Simulation summary

r2SCAN gives InLaAg2 (Fm-3m) a N(E) within ~0.2 eV of E_F of 0.372 states/eV per atom and an average Fermi velocity of 6.569 10⁵ m/s. PET-OMat-S (machine-learned potential) gives InNiSn (P42/mmc) a Voigt–Reuss–Hill shear modulus of 21.19 GPa, a Hill Young's modulus E_H of 58.11 GPa, an elastic constant C11 of 105.3 GPa, an elastic constant C12 of 54.53 GPa, an elastic constant C13 of 57.98 GPa and an elastic constant C33 of 127.2 GPa. HSE06 predicts that Cu4LuO8Sc (#82) has a calculated energy band gap of 0.00 eV. PBEsol gives CuGa3In2O6 (#12) a cell volume per atom of 12.1 Å^3/atom. HSE06 predicts that MnNb4 (#87) (under biaxial strain of +3% in the (001) plane, other dimensions fixed) has a N(E) within ~0.2 eV of E_F of 0.750 states/eV per atom, a ΔE vs. the undeformed cell of 36.48 meV atom⁻¹ and a mean in-plane stress σ_∥ (positive = tensile) of 11.13 GPa. HSE06 predicts that AuPdSi2Sr (#119) (uniaxial ε_[110] = +2.4%, ε_⊥ = 0) (remark: without LO-TO splitting) has a maximum zone-center phonon frequency (no LO-TO splitting) of 323 cm-1. r2SCAN+D4 predicts that Al3As3GaSb (#25) (remark: doubtful) has an average ε_∞ of 9.512 and a long-wavelength index of refraction (isotropic average) of 3.084. r2SCAN predicts that AlAu2GaS4 (#82) has a wavenumber of the lowest-lying optical phonon at the Brillouin zone centre (negative if imaginary) of -47.89 cm-1. r2SCAN predicts that weberite-type La3TaO7 (Cmcm) (+1% uniaxial strain along [100], other dimensions held) (remark: without LO-TO splitting) has a maximum zone-center phonon frequency (no LO-TO splitting) of 842 cm-1. optB88-vdW predicts that Au2Cs3P2Rb (#6) (ε_biax = -3% in the (001) plane) has a cell volume per atom of 32.6 Å^3/atom. r2SCAN predicts that Cu2HgO4 (#141) has a CBM effective mass of 1.38 m0. MACE-MPA-0 (machine-learned potential) gives Hg4Zn2S3Se3 (P3m1) a cell volume per atom of 26.5 Å^3/atom. PBEsol gives cubic potassium trifluorozincate a calculated energy band gap of 3.71 eV. RS-DDH predicts that Ge2S6Sn (#43) has a calculated energy band gap of 3.98 eV. LDA+U gives EuSrSb2As2 (Pm) a N(E) within ~0.2 eV of E_F of 0.329 states/eV per atom and a maximum atom-resolved spin moment of 6.704 μB. PET-OMat-S (machine-learned potential) gives Mo3N6VZr2 (#149) a formation energy from the elements of -0.86 eV atom⁻¹.